First-principles data

Formula & Symmetry & Case & Theory & Remark & Result & observed \\
\hline
carbon subsulfide & Cmce, #64 & +4.5% shear strain between [100] and [010] & GAM & - & theoretical band gap 2.2 eV & - \\
Hf$_2$CoSi$_2$ & C2/m, #12 & - & DFT (PBEsol) & - & formation energy -0.9 eV per atom & - \\
InAu$_3$O$_6$ & P$\bar{1}$, #2 & - & DD-PBE0 & - & theoretical smallest direct gap 2.289 eV & - \\
Pd$_6$Cd & R$\bar{3}$, #148 & - & MACE-MPA-0 (machine-learned potential) & - & volume 16 Å³ per atom & - \\
Hf$_2$Ga$_3$Si & Fddd, #70 & - & r²SCAN-L & - & theoretical band gap 0.0 eV & - \\
Mg$_2$Hf$_2$Sc & I4/mmm, #139 & - & r2SCAN meta-GGA & - & density of states within about 0.2 eV of the Fermi level 0.872 states/eV per atom; shear modulus (Hill average) 37.53 GPa; Young's modulus (Hill average) 95.01 GPa; elastic constant C11 119.0 GPa; elastic constant C12 39.58 GPa; elastic constant C13 50.72 GPa & - \\
TaTi3V6W2 & R3m & - & DFT (PBEsol) & - & volume 15 Å³ per atom & - \\
Mn3P & Cmcm & - & r2SCAN meta-GGA & not the ground state & density 6.235 g/cm³; mean distance to the nearest neighbour 2.385 Å; lattice constant a 3.544 Å; lattice constant b 16.26 Å; lattice constant c 3.620 Å; mean distance from the P site to its 9 nearest neighbours 2.485 Å & Mn3P (I-4): density 6.698 g/cm³ (X-ray) \\